First-principles data

| Crystal | Case | Theory | Remark | Energy gain per atom on clustering of isolated adatoms (positive if clustering is favorable) [eV] |
|---|---|---|---|---|
| Ti3 cluster on H-terminated Si(111) (one H per top Si atom) | most stable structure found, including reactions with the surface | r2SCAN+rVV10 | this method missed its lab check; it reacts with the surface, and a lower structure may well be missing | 1.06 |